Computed values

Formula & Method & Remark & Result \\
\hline
P6$_{3}$/mmc Be(10$\bar{1}$0) on Pnna GeAsSe(001) & r2SCAN+rVV10 & this method failed a lab check: work of separation & interfacial work of separation 0.84 J/m^2 \\
Pm$\bar{3}$m RuAl(110) on P$\bar{6}$2m SrP(10$\bar{1}$0) & r2SCAN+rVV10 & - & shortest distance across the interface 2.36 Å; potential step due to the interface dipole 2.34 eV \\